DFT results

r²SCAN run on TiAlO3 [Pnma, No. 62], +4.5% biaxial strain in the (001) plane, other dimensions held finished: average nearest-neighbor distance ⟨d_NN⟩ = 1.914 Å, d_min(Ti–first shell) = 1.942 Å, longest center-to-vertex distance in the Ti coordination polyhedron = 2.380 Å
rev-vdW-DF2 run on N [R-3c, No. 167], +2.4% shear strain between [1-100] and [11-20] finished: average nearest-neighbor distance ⟨d_NN⟩ = 1.111 Å, d_min(N–first shell) = 1.111 Å, longest center-to-vertex distance in the N coordination polyhedron = 1.111 Å
PBEsol run on UFe2Si2 [I4/mmm, No. 139], +2.25% biaxial strain in the (001) plane, other dimensions held finished: average nearest-neighbor distance ⟨d_NN⟩ = 2.425 Å, d_min(U–first shell) = 3.036 Å, longest center-to-vertex distance in the U coordination polyhedron = 3.375 Å
r²SCAN run on WPd8 [I4/mmm, No. 139], +1.2% shear strain between [100] and [001] finished: average nearest-neighbor distance ⟨d_NN⟩ = 2.695 Å, d_min(W–first shell) = 2.710 Å, longest center-to-vertex distance in the W coordination polyhedron = 2.737 Å